| crystal | symmetry | system | method | result |
|---|---|---|---|---|
| ordered W0.25Mo0.75O2 | Immm | lattice fixed to that of WTi3O8 | PBEsol+DMFT | highest long-lived on-site d-electron moment in the paramagnetic (PM) phase 0.773 μB; maximum equal-time d-shell moment 1.806 μB; QP mass enhancement 1.643 |
| Fe-Co-Pt-Ni compound Fe6CoPt2Ni | P4mm | - | PBEsol+DMFT | highest long-lived on-site d-electron moment in the paramagnetic (PM) phase 2.614 μB; maximum equal-time d-shell moment 2.833 μB |
| Pd-Au-Fe compound PdAu2Fe4 | Cmmm | - | PBEsol+DMFT | highest long-lived on-site d-electron moment in the paramagnetic (PM) phase 2.364 μB; maximum equal-time d-shell moment 2.654 μB |
| CuAlF6 | P-3 | -2.4% biaxial strain in the (0001) plane | PBEsol+DMFT | highest long-lived on-site d-electron moment in the paramagnetic (PM) phase 1.803 μB; maximum equal-time d-shell moment 1.849 μB |
| Hf-Nb compound Hf3Nb | Cmcm | - | PBEsol+DMFT | highest long-lived on-site d-electron moment in the paramagnetic (PM) phase 0.137 μB; maximum equal-time d-shell moment 1.753 μB; QP mass enhancement 1.048 |
| Mn3Si (manganese silicide) | Pm-3n | external pressure of 8 GPa | PBEsol+DMFT | highest long-lived on-site d-electron moment in the paramagnetic (PM) phase 0.647 μB; maximum equal-time d-shell moment 2.023 μB; QP mass enhancement 1.729 |
| Fe-Ru compound Fe3Ru5 | P2/m | - | PBEsol+DMFT | highest long-lived on-site d-electron moment in the paramagnetic (PM) phase 0.968 μB; maximum equal-time d-shell moment 2.080 μB; QP mass enhancement 1.755 |
| inverse Heusler Fe2CoGe | - | - | PBEsol+DMFT | highest long-lived on-site d-electron moment in the paramagnetic (PM) phase 2.458 μB; maximum equal-time d-shell moment 2.684 μB |
| HfMoW2Si4 (hafnium molybdenum tungsten silicide) | Pmmm | - | PBEsol+DMFT | highest long-lived on-site d-electron moment in the paramagnetic (PM) phase 0.101 μB; maximum equal-time d-shell moment 1.712 μB; QP mass enhancement 1.029 |
| NiAg6 | R-3m | - | PBEsol+DMFT | highest long-lived on-site d-electron moment in the paramagnetic (PM) phase 0.410 μB; maximum equal-time d-shell moment 0.986 μB; QP mass enhancement 1.798 |
| Nb-Ga compound Nb2Ga3 | P-1 | - | PBEsol+DMFT | highest long-lived on-site d-electron moment in the paramagnetic (PM) phase 0.089 μB; maximum equal-time d-shell moment 1.726 μB; QP mass enhancement 1.082 |
| V3HgN2 (vanadium mercury nitride) | P6_3/mmc | - | PBEsol+DMFT | highest long-lived on-site d-electron moment in the paramagnetic (PM) phase 0.376 μB; maximum equal-time d-shell moment 1.906 μB; QP mass enhancement 1.456 |
| Pd | Fm-3m | - | PBEsol+DMFT | highest long-lived on-site d-electron moment in the paramagnetic (PM) phase 0.138 μB; maximum equal-time d-shell moment 0.738 μB; QP mass enhancement 1.302 |
| Fe6SiC2F6 | P-31m | lattice fixed to that of Ti6SiC2F6 | PBEsol+DMFT | highest long-lived on-site d-electron moment in the paramagnetic (PM) phase 3.151 μB; maximum equal-time d-shell moment 3.329 μB |
| Ir-Co compound Ir2Co5 | R-3m | (0001) biaxial strain, ε_∥ = +2.25%, ε_⊥ = 0 | PBEsol+DMFT | highest long-lived on-site d-electron moment in the paramagnetic (PM) phase 0.954 μB; maximum equal-time d-shell moment 1.682 μB; QP mass enhancement 2.173 |
| V4Mn5O12 (vanadium manganese oxide) | C2/c | - | PBEsol+DMFT | highest long-lived on-site d-electron moment in the paramagnetic (PM) phase 4.806 μB; maximum equal-time d-shell moment 4.826 μB |
| VNi5As | P4/mmm | - | PBEsol+DMFT | highest long-lived on-site d-electron moment in the paramagnetic (PM) phase 0.833 μB; maximum equal-time d-shell moment 2.034 μB; QP mass enhancement 1.610 |
| NiSi2P3 | Imm2 | uniaxial strain ∥ [001]: -3% | PBEsol+DMFT | highest long-lived on-site d-electron moment in the paramagnetic (PM) phase 0.106 μB; maximum equal-time d-shell moment 0.984 μB; QP mass enhancement 1.246 |
| Ti-V-W compound Ti2VW3 | P4/mmm | - | PBEsol+DMFT | highest long-lived on-site d-electron moment in the paramagnetic (PM) phase 0.192 μB; maximum equal-time d-shell moment 1.772 μB; QP mass enhancement 1.087 |
| V2MoSe2Te4 | P3m1 | lattice fixed to that of Nb2MoSe2Te4 | PBEsol+DMFT | highest long-lived on-site d-electron moment in the paramagnetic (PM) phase 0.798 μB; maximum equal-time d-shell moment 2.010 μB; QP mass enhancement 1.817 |
| Mn2Co3NiAu2N | Fmm2 | - | PBEsol+DMFT | highest long-lived on-site d-electron moment in the paramagnetic (PM) phase 3.609 μB; maximum equal-time d-shell moment 3.765 μB |
| CrRhPd6 | P4/mmm | - | PBEsol+DMFT | highest long-lived on-site d-electron moment in the paramagnetic (PM) phase 4.031 μB; maximum equal-time d-shell moment 4.174 μB |
| Sr2FeTaO6 | P4/mmm | - | PBEsol+DMFT | highest long-lived on-site d-electron moment in the paramagnetic (PM) phase 4.596 μB; maximum equal-time d-shell moment 4.637 μB |
| MnSi2 (manganese silicide) | Fm-3m | - | PBEsol+DMFT | highest long-lived on-site d-electron moment in the paramagnetic (PM) phase 1.420 μB; maximum equal-time d-shell moment 2.208 μB; QP mass enhancement 3.457 |